Calculated properties

compound; symmetry; case; theory; remark; result
intermetallic ZrRhGa; P-62m; structure optimized with r2SCAN; LAK + Boltzmann transport with a constant relaxation time; "the same calculation in r2SCAN missed its lab check on Hall coefficients for a constant mean free path; so anisotropic that a polycrystal's value can lie far from the mean"; "ordinary weak-field Hall coefficient at 295 K (negative if electron-like) (field along a) -1.75 ×10⁻¹⁰ m³/C; ordinary weak-field Hall coefficient at 295 K (negative if electron-like) (field along c) 6.40 ×10⁻¹⁰ m³/C; ordinary weak-field Hall coefficient at 295 K (negative if electron-like) (averaged over directions) 0.970 ×10⁻¹⁰ m³/C"
SiI2N(CH3)2(a) → N(CH3)2(a) + SiI2(a) at the Si-terminated TaSi2(10-12) surface; -; -; harmonic transition-state theory on rev-vdW-DF2; this method missed its lab check on barriers; "log10 of the forward rate constant in s⁻¹ (200 °C) 7.4; log10 of the forward rate constant in s⁻¹ (300 °C) 8.4; log10 of the forward rate constant in s⁻¹ (400 °C) 9.1; log10 of the backward rate constant in s⁻¹ (300 °C, per site at unit coverages) 8.1"
amorphous phase of In-Ga-Zn-O with 1:1:2 cation stoichiometry; -; "H atom (of a hydroxyl; nearest O at 1.018 and 1.58 Å; its O has Zn at 2.13 Å (which has 4 O), In at 2.17 Å (5 O), In at 2.39 Å (5 O)) at interstitial H (charge +1; as a hydroxyl; nearest metals In at 2.5 Å, Zn at 2.5 Å, In at 2.7 Å, In at 2.7 Å and Zn at 2.7 Å)"; r²SCAN; "such values missed their lab check, which had only other elements; a learned potential made the glass"; "quadrupole coupling C_Q of ²H 0.155 MHz; field-gradient asymmetry η 0.05"
otherwise clean Si(001)-2×1, with its top layer of Ge; -; "reaction AsH* → As* + H* (decomposition of an adsorbed fragment; the group's H moves to a surface Ge atom that is two bonds from its site) bridging the two atoms of one dimer (Ge and Ge), 2.36 nm² supercell"; rev-vdW-DF2//r2SCAN+rVV10; r2SCAN+rVV10 missed its lab check on barriers; "activation barrier 1.08 eV; reverse barrier 0.93 eV"